ωB97X-D3(BJ) run on gaseous MoMe(CO)3⁻, singlet, anion of: tricarbonyl(methyl)molybdenum finished: length of the shortest bond between central Mo and ligand C = 1.907 Å, longest center-to-ligand Mo–C distance = 2.261 Å, narrowest C–Mo–C angle = 83 deg, largest C–Mo–C bond angle = 130 deg
ωB97X-D3(BJ) run on gaseous Mo(CO)4(PMe3)⁺, doublet, cation of: tetracarbonyl(trimethylphosphine)molybdenum finished: length of the shortest bond between central Mo and ligand C = 1.994 Å, longest center-to-ligand Mo–C distance = 2.123 Å, d(Mo–P) = 2.495 Å, narrowest C–Mo–C angle = 90 deg, largest C–Mo–C bond angle = 177 deg, minimum bond angle θ(C–Mo–P) = 85 deg
ωB97X-D3(BJ) run on gaseous MoCpH⁺, quartet, cation of: (cyclopentadienyl)hydridomolybdenum finished: length of the shortest bond between central Mo and ligand C = 2.240 Å, longest center-to-ligand Mo–C distance = 2.364 Å, Mo–H interatomic distance (central atom to ligand) = 1.721 Å, Cp(centroid)–Mo–H = 123 deg